formula, symmetry, case, method, remark, static permittivity, experiment
SrMg2N2, No. 164, -, PBE, -, 18.6, -
tetragonal lead titanium oxide, -, "(001)-plane biaxial strain: +2.4%, cell clamped out of plane", PBEsol, -, 127.9, "unstrained PbTiO3 (P4mm): static permittivity = 190 (ceramic, bulk)"
Mo2Se3Te, P3m1, +2.4% biaxial strain in the (0001) plane, PBE+D3(BJ), doubtful, 16.6, -
tetragonal scheelite NaO4I, -, ε_biax = +1.5% in the (001) plane, PBE, -, 9.9, "unstrained NaO4I (scheelite structure, I41/a): static permittivity = 6.3 (polycrystal, 298 K)"
ZrCl4 (zirconium chloride), No. 13, -, PBE+D3(BJ), -, 6.1, -
LaH2F, P6/mmm, +2% uniaxial strain along [11-20], PBEsol, -, 14.3, -
elpasolite Cs2LiYCl6, Fm-3m, -, PBEsol, -, 9.9, -
ordered In0.5Al0.5N, No. 156, -, r2SCAN+D3(BJ), -, 10.0, -
ordered Ga0.5Al0.5As, No. 115, ε_biax = -4.5% in the (001) plane, PBEsol, doubtful, 13.3, -
K2PtC2, No. 164, -, PBE, doubtful, 13.9, -
ordered W0.25Mo0.75S1.25Se0.75, No. 6, uniaxial strain ε = +2% along [010], PBE+D3(BJ), -, 13.4, -
Lu2Si2O7 (lutetium disilicate), No. 11, -, r²SCAN, -, 9.5, -